Relaxed structures from a DFT study of B on Be's site next to B on Be's site in BeO (P63mc)

They can include metastable forms, forms that only their symmetry keeps from distorting, and reference structures, such as a clean host or a free molecule. Many lattices were held, and may come from another functional. Learned potentials proposed many of the starting structures, and made any amorphous part.

A supercell with the defect (2 B, 110 Be and 112 O atoms, charge -2), relaxed in r2SCAN:
224
Lattice="-1.3454 -11.6513 4.3706 -9.4176 -6.9908 -4.3706 9.4176 2.3303 -8.7411" pbc="T T T"
O -1.354 -5.435 -11.462
O 1.339 -5.437 -11.454
O 2.667 -3.11 -11.455
O -0.01 -7.76 -11.444
Be -0.011 -6.21 -10.916
Be 1.335 -3.89 -10.91
O -1.304 -13.201 -9.286
O 0.006 -10.875 -9.291
O -1.36 -8.552 -9.293
O 1.355 -8.556 -9.304
O -2.71 -6.215 -9.298
O -0.008 -6.223 -9.28
O 2.692 -6.216 -9.279
O 1.34 -3.907 -9.255
O 4.02 -3.883 -9.27
O 5.376 -1.566 -9.268
Be 0 -7.801 -8.757
Be -1.367 -5.441 -8.761
Be 4.05 -5.442 -8.751
Be -1.332 -14.753 -8.743
Be 0.014 -12.42 -8.738
Be -1.34 -10.099 -8.738
Be 1.352 -10.1 -8.744
Be -2.696 -7.765 -8.739
Be 2.704 -7.783 -8.748
Be 1.34 -5.469 -8.713
Be 0.005 -3.132 -8.715
Be 2.674 -3.13 -8.709
Be 5.366 -3.111 -8.727
Be 4.03 -0.779 -8.736
Be 6.716 -0.778 -8.731
O 0.003 -7.843 -7.164
O 2.721 -7.794 -7.153
O -1.395 -5.432 -7.15
O -1.341 -14.763 -7.085
O -2.656 -12.438 -7.087
O 0.008 -12.441 -7.087
O 2.679 -12.437 -7.09
O -4.015 -10.091 -7.084
O -1.339 -10.13 -7.113
O 1.352 -10.133 -7.12
O 4.037 -10.115 -7.11
O -2.708 -7.755 -7.111
O 5.41 -7.759 -7.117
O -5.384 -7.742 -7.098
O 1.328 -5.506 -7.067
O -4.062 -5.424 -7.11
O 4.085 -5.423 -7.141
O 6.753 -5.432 -7.11
O 5.374 -3.104 -7.081
O 8.07 -3.101 -7.093
O 4.015 -0.787 -7.079
O 6.71 -0.777 -7.086
O 0.017 -3.155 -7.042
O 2.661 -3.156 -7.037
Be -2.698 -15.532 -6.563
Be -3.997 -13.212 -6.56
Be 0.008 -10.871 -6.554
Be -4.03 -8.536 -6.551
Be -0.076 -6.322 -6.626
Be 2.761 -6.264 -6.564
Be -5.392 -6.196 -6.565
Be -2.719 -6.218 -6.555
Be 5.405 -6.219 -6.561
Be -1.354 -3.918 -6.552
Be 6.729 -3.886 -6.559
Be 8.057 -1.551 -6.552
Be 6.704 0.786 -6.569
Be -1.33 -13.213 -6.543
Be 1.341 -13.209 -6.543
Be -5.346 -10.869 -6.542
Be -2.668 -10.883 -6.543
Be 2.69 -10.872 -6.549
Be -1.345 -8.562 -6.501
Be 1.374 -8.559 -6.547
Be 4.045 -8.546 -6.513
Be 1.335 -4.016 -6.488
Be 4.04 -3.91 -6.538
Be 2.677 -1.582 -6.539
Be 5.368 -1.553 -6.548
O -0.502 -6.486 -5.16
O 3.017 -6.289 -5.058
O -1.571 -8.695 -4.966
O 1.492 -8.615 -5.002
O 4.222 -8.644 -4.961
O -5.39 -15.536 -4.924
O -2.689 -15.536 -4.91
O -4.028 -13.226 -4.896
O -1.334 -13.233 -4.886
O 1.341 -13.23 -4.886
O -5.385 -10.879 -4.891
O -2.717 -10.947 -4.9
O 0.005 -10.892 -4.911
O 2.706 -10.915 -4.909
O 5.407 -10.912 -4.904
O -4.113 -8.553 -4.91
O -6.742 -8.526 -4.892
O 6.788 -8.546 -4.914
O -5.431 -6.202 -4.911
O -2.838 -6.206 -4.91
O 5.498 -6.214 -4.919
O -1.369 -3.907 -4.894
O 4.063 -3.886 -4.887
O 6.74 -3.882 -4.912
O 2.673 -1.602 -4.889
O 5.372 -1.554 -4.903
O -6.693 -13.199 -4.846
O 1.327 -4.09 -4.718
Be -5.396 -17.085 -4.391
Be -6.725 -14.759 -4.378
Be -4.043 -14.773 -4.378
Be -2.685 -12.458 -4.361
Be 0.005 -12.424 -4.364
Be -4.025 -10.103 -4.381
Be -1.356 -10.096 -4.397
Be 4.041 -10.076 -4.401
Be 6.719 -10.088 -4.376
Be 1.364 -10.033 -4.408
Be -8.08 -7.755 -4.362
Be -5.401 -7.755 -4.367
Be -2.711 -7.794 -4.417
Be 5.389 -7.786 -4.406
Be -1.442 -5.474 -4.383
Be 4.122 -5.484 -4.396
Be -4.1 -5.432 -4.364
Be 6.775 -5.439 -4.371
Be -2.705 -3.113 -4.363
Be 5.397 -3.109 -4.363
Be 1.344 -0.795 -4.364
Be 4.027 -0.783 -4.374
Be -5.356 -12.428 -4.346
Be -6.705 -10.072 -4.334
Be 2.183 -7.361 -4.323
Be -0.025 -3.18 -4.306
Be 2.718 -3.167 -4.317
B 0.337 -6.675 -4.061
B 1.126 -5.39 -3.815
O 0.007 -7.609 -2.784
O -8.082 -17.074 -2.737
O -6.729 -14.757 -2.723
O -4.038 -14.764 -2.718
O -8.067 -12.422 -2.721
O -5.362 -12.427 -2.707
O -2.671 -12.449 -2.704
O 0 -12.439 -2.706
O -6.709 -10.089 -2.703
O -4.021 -10.101 -2.727
O -1.334 -10.084 -2.727
O 1.336 -10.059 -2.729
O 4.019 -10.093 -2.729
O -5.393 -7.762 -2.714
O 5.392 -7.765 -2.727
O -2.714 -7.748 -2.737
O 2.674 -7.69 -2.699
O -4.098 -5.429 -2.709
O -1.502 -5.378 -2.659
O 4.113 -5.425 -2.71
O -2.715 -3.089 -2.715
O -0.005 -3.099 -2.663
O 2.734 -3.042 -2.682
O 1.343 -0.766 -2.713
O 1.579 -5.233 -2.46
Be -1.34 -8.49 -2.292
Be 4.012 -8.52 -2.254
Be -8.075 -15.524 -2.196
Be -5.388 -15.535 -2.187
Be -9.416 -13.197 -2.193
Be -6.72 -13.203 -2.189
Be -4.023 -13.214 -2.176
Be -1.332 -13.238 -2.164
Be -8.067 -10.871 -2.187
Be -5.36 -10.874 -2.18
Be -2.668 -10.872 -2.196
Be 0.006 -10.858 -2.206
Be 2.672 -10.857 -2.207
Be -6.729 -8.54 -2.172
Be -4.031 -8.544 -2.201
Be 1.345 -8.481 -2.235
Be -5.412 -6.211 -2.174
Be -2.761 -6.207 -2.169
Be -0.072 -6.055 -2.242
Be -4.057 -3.881 -2.177
Be -0.011 -1.534 -2.168
Be 2.71 -1.51 -2.172
Be 2.808 -6.188 -2.109
Be -1.397 -3.859 -2.15
Be 1.402 -3.733 -2.054
O -4.024 -8.55 -0.557
O -1.328 -8.523 -0.586
O 1.334 -8.524 -0.559
O -9.415 -17.858 -0.54
O -8.071 -15.528 -0.541
O -5.4 -15.525 -0.534
O -1.331 -13.261 -0.51
O -6.72 -13.206 -0.547
O -4.025 -13.214 -0.533
O -5.359 -10.882 -0.55
O -2.671 -10.886 -0.546
O 0.002 -10.887 -0.545
O 2.672 -10.878 -0.548
O -2.715 -6.216 -0.517
O -0.004 -6.164 -0.542
O -1.351 -3.873 -0.506
O 0.001 -1.542 -0.522
O 1.352 -3.82 -0.449
Be -8.092 -17.079 0.002
Be -6.732 -14.75 0.003
Be -5.376 -12.43 0.004
Be -2.681 -12.441 0.003
Be -4.023 -10.101 -0.004
Be -1.334 -10.083 -0.031
Be 1.336 -10.085 -0.024
Be -2.681 -7.77 -0.019
Be 0 -7.735 -0.037
Be -1.357 -5.429 0.001
Be 1.354 -5.416 0.003
Be -0.015 -3.083 0.035
O -2.688 -12.423 1.65
O -1.334 -10.084 1.628
O 0.007 -7.753 1.628
Be -4.051 -13.193 2.196
Be -2.685 -10.862 2.183
Be -0.003 -10.859 2.176
Be -1.331 -8.535 2.172
